Simulation summary

Compound  Space group  System  Theory  Remark  Result  measured
TiNi14Al  P4/mmm  (101) surface  r²SCAN  on the TiNi7 side of (101), with the saddle 0.41 eV below the gas  DFT-r2SCAN reaction barrier for NH3 dissociation starting from the free molecule and clean surface 0.00 eV  -
Tc2Ca2LiCsO10  #129  -  r²SCAN  -  shear modulus 14 GPa; elastic modulus 37 GPa  -
tellurium trioxide (TeO3)  #63  -  HSE06  -  net spin moment 0.00 μB/atom  -
W3TiLiSi8N16  #194  -  r²SCAN  -  enthalpy of formation -1.11 eV per atom  -
Ni17Ti6Ge4Si3  #107  -  r²SCAN  -  K_0 205 GPa  -
HfCa2SiO6(010)  #14  -  r²SCAN  -  surface energy 1.47 J m-2  -
Au2CoFe6  #71  -  r²SCAN  -  mean atomic volume 13.2 Å3/atom  -
Sn8Pt8MnZr7  #216  -  r²SCAN  -  crystal density 10.30 g/cc; formation energy with respect to competing phases 37 meV atom⁻¹; cohesive energy per atom 5.79 eV per atom; density of states at the Fermi energy 0.23 per eV per atom  -
magnesium oxide (MgO)  #140  -  r²SCAN0  -  computed smallest direct gap 5.90 eV; crystal density 3.62 g/cc  MgO (Fm-3m): band gap = 7.6 eV; MgO (periclase, cubic, Fm-3m): density = 3.6 g/cm³
ordered MgTe0.2Se0.8(112)  #139  -  r²SCAN  -  surface energy 0.37 J m-2  -
AuMo2Ti  #123  -  r²SCAN  -  shear modulus 84 GPa; elastic modulus 221 GPa  -
AlFe6TaTi2Si2  #71  -  r²SCAN+rVV10  -  net spin moment 0.00 μB/atom  -